[r2SCAN meta-GGA] tetragonal RhRuZr₆ [I4/mmm], -2.4% biaxial strain parallel to (001): strain normal to the (001) plane = 2.990 %
[HSE06 hybrid DFT] chalcopyrite ZnSnP2 [I-42d], -2% biaxial strain in the (001) plane: strain normal to the (001) plane = 1.884 %
[r2SCAN meta-GGA] tetragonal AuNb₈ [I4/mmm], -1% biaxial strain parallel to (001): strain normal to the (001) plane = 1.103 %
[r2SCAN meta-GGA] NbW8 [I4/mmm], -1.5% biaxial strain in the (001) plane: strain normal to the (001) plane = 1.177 %
[DFT (PBEsol)] NbMoPt6 [P4/mmm], -1.5% biaxial strain in the (001) plane: strain normal to the (001) plane = 1.749 %
[r2SCAN meta-GGA] tetragonal In₅Ni₂Zr [I4/mmm], +0.5% biaxial strain parallel to (001): strain normal to the (001) plane = -0.461 %
[r2SCAN meta-GGA] Cr4Al3 [I4/mmm], +1.6% biaxial strain in the (001) plane (remark: doubtful): strain normal to the (001) plane = -1.102 %
[r2SCAN meta-GGA] tetragonal In₄SbSe₃ [I4/mmm], -0.5% biaxial strain parallel to (001): strain normal to the (001) plane = 0.428 %
[r2SCAN meta-GGA] tetragonal GeHf₂O₈Si [I4̄], +1.5% biaxial strain parallel to (001): strain normal to the (001) plane = -1.232 %
[r2SCAN meta-GGA] orthorhombic Co₂NiZr₂ [Immm], +1.6% biaxial strain parallel to (001): strain normal to the (001) plane = -1.855 %
[DFT (PBEsol)] MgRhCo2C [P4/mmm], +2.25% biaxial strain in the (001) plane: strain normal to the (001) plane = -1.024 %
[HSE06 hybrid DFT] tetragonal CuF₂LiPb₂S₂ [P4̄m2], -3.6% biaxial strain parallel to (001): strain normal to the (001) plane = 3.813 %